Computed values

compound; space group; system; functional; remark; result
C₁₀H₂₄N₂NiO₆; #5; at p = 4 GPa; SCAN; -; largest spin moment on one atom 1.670 μB
NiTa₂Cl₁₂; #2; -; PBEsol+SOC; -; "largest spin moment on one atom 1.400 μB; largest orbital moment on one atom, in size 0.148 μB"
α-SnO; -; -2.4% uniaxial deformation along [110]; rVV10; -; "energy relative to the unstrained cell 5.285 meV/atom; uniaxial stress, positive in tension -3.808 GPa"
Al₂PAs; #1; -; DFT-PBEsol; -; energy of formation -0.50 eV per atom
InAl₂P₃; #44; -; DFT-PBEsol; -; "shear modulus (Hill average) 40.79 GPa; Young's modulus (Hill average) 104.6 GPa; Poisson's ratio (Hill average) 0.282; Vickers hardness (empirical estimate) 6.159 GPa; longitudinal speed of sound in a polycrystal 6.377 km/s"
Ru4Fe2NiAl7; C2/m; -; DFT-PBEsol; -; bulk modulus 193 GPa
ZnV₂Se₄; #12; under biaxial strain of +1.5% in the (001) plane; DFT-r2SCAN; -; "lattice constant a 13.91 Å; lattice constant b 3.503 Å; lattice constant c 6.095 Å; density 6.057 g/cm³; mean distance to the nearest neighbour 2.507 Å; shortest distance from Se to its first shell of neighbours 2.459 Å"
SrTiPb₂O₆; #216; -; DFT-PBEsol; -; mean electron mass 0.37 electron masses
Mg₆Ag₂Ga; #164; -; DFT-r2SCAN; -; "lattice constant a 4.772 Å; lattice constant c 8.817 Å; density 4.118 g/cm³; mean distance to the nearest neighbour 2.802 Å"
Ni₂Cu₄Al₇Sn; #6; -; DFT-r2SCAN; -; energy of formation -0.23 eV per atom
La₂CoPtGa₄Al₈; #139; -; DFT-PBEsol; -; volume 18.1 Å³ per atom
Cd₅Sn₃; #123; -; DFT-HSE06; doubtful: it relaxed to a cell whose proportions differ from the given one's by over 8%; energy of formation 0.09 eV per atom